Simulation summary

Hf1 Mn2 Nb1 (Fm$\bar{3}$m, No. 225), (110) slab, 8.7-Å-thick slab; DFT (r2SCAN) (remark: doubtful: it includes the strain energy of another functional's geometry); E$_{surf}$: 2.12 J m⁻²
Ge1 S4 Sc5 Se1 (C2/m, No. 12); DFT (r2SCAN); transverse wave speed c$_T$ in a polycrystalline solid: 3.880 km s⁻¹; Θ$_D$ (elastic): 468.4 K